crystal  symmetry  case  functional  energy of substitution [eV]
Cs2CuAuCl6  I4/mmm  selenium at the chlorine position (next to 1 Au), 1 out of 18  r2SCAN+D3(BJ)  2.07
Pt3SSe3Te2  Cm  bismuth at the tellurium position (site 2 of 2), 1 out of 12  HSE06+D3(BJ)  0.09